{"compound": "an O vacancy near the interface of amorphous SiO2 on β-Ga2O3(010)", "system": "2.4 Å into the β-Ga2O3 from interface 1, at a site bonded to 4 Ga", "method": "r²SCAN", "remark": "one site in one model; shallow levels aren't counted", "stable charge with the Fermi level at the VBM of β-Ga2O3 [e]": 2, "stable defect charge with Fermi energy at the conduction band bottom of β-Ga2O3 [e]": 0.00}